Calculated properties

Q: What does GGA-PBEsol give for the (112̄0) MgTi₄InN₂ surface (P6̄m2) (t_film = 7.6 Å)?
A: The surface formation energy is 2.1 J m-2.

Q: What does r²SCAN give for the (100) Ga₂Al₃As₃Sb₂ surface (Imm2) (t_film = 8.3 Å)?
A: The surface formation energy is 0.7 J m-2.

Q: What does SevenNet-l3i5 (machine-learned potential) give for the (110) LaRhGe surface (I4₁md) (t_film = 6.1 Å)?
A: The surface formation energy is 0.7 J m-2.

Q: What does r²SCAN+rVV10 give for the (110) Ta₂CN surface (Cmc2₁) (t_film = 8.2 Å)?
A: The surface formation energy is 3.3 J m-2.

Task: estimate the BLYP result for the (112̄0) Sr₂RhZn surface (R3m) (t_film = 4.3 Å) (remark: doubtful: it includes the strain energy of another functional's geometry).
Answer: surface formation energy 0.6 J m-2

Q: What does WC give for the (100) surface of GaAl2P2Sb (I-4m2) (6.0 Å film) (remark: doubtful: it includes the strain energy of another functional's geometry)?
A: The surface formation energy is 0.8 J m-2.

Task: estimate the SOGGA result for the (11-20) surface of AuInSb (P3m1) (8.1 Å film) (remark: doubtful: it includes the strain energy of another functional's geometry).
Answer: surface formation energy 0.7 J m-2

Task: estimate the r²SCAN result for the (100) CaZn₃Ga surface (I4mm) (t_film = 4.2 Å).
Answer: surface formation energy 1.0 J m-2

Q: What does SevenNet-l3i5 (machine-learned potential) give for the (100) surface of MoPd7 (I4/mmm) (5.8 Å film)?
A: The surface formation energy is 1.3 J m-2.

Task: estimate the r²SCAN+rVV10 result for the (101) Tl₂SeBr₆ surface (I4/m) (t_film = 17.7 Å) (remark: doubtful: it includes the strain energy of another functional's geometry).
Answer: surface formation energy 0.1 J m-2

Q: What does r²SCAN give for the (112̄0) YInSnBr₆ surface (P312) (t_film = 11.1 Å)?
A: The surface formation energy is 0.2 J m-2.

Q: What does r²SCAN give for the (010) VNbO₄ surface (Cmm2) (t_film = 10.0 Å)?
A: The surface formation energy is 0.7 J m-2.

Task: estimate the PET-OMat-S (machine-learned potential) result for the (110) Ta₈Rh surface (I4/mmm) (t_film = 13.6 Å).
Answer: surface formation energy 2.6 J m-2

Q: What does r²SCAN give for the (111) surface of Ni (Fm-3m) (12.0 Å film) (remark: doubtful: it includes the strain energy of another functional's geometry)?
A: The surface formation energy is 2.1 J m-2.
In the lab, Ni (Fm-3m) shows a mean surface energy of 2.28 J/m² (solid-vapor surface).

Q: What does LDA give for the (10-10) surface of ScTiIr (P-62m) (15.0 Å film) (remark: doubtful: it includes the strain energy of another functional's geometry)?
A: The surface formation energy is 2.5 J m-2.

Q: What does GAM give for the (010) SrRh₂Ga₂ surface (Fddd) (t_film = 5.2 Å)?
A: The surface formation energy is 1.0 J m-2.